DFT results

A complex of Si incorporated on the Hf sublattice and Nb incorporated on the Hf sublattice in monoclinic HfO$_2$ (space group P2$_1$/c) (M$_{tot}$ = 1 μ_B at q = 0, M$_{tot}$ = 2 μ_B at q = -1, metastable state at q = -1) was studied in DD-r2SCAN (remark: such values missed their lab check), where its vertical optical emission energy, conduction band to defect, charge 0 before capture equals 0.29 eV and its optical ionization energy (vertical) for electron detrapping from charge -1 equals 2.17 eV.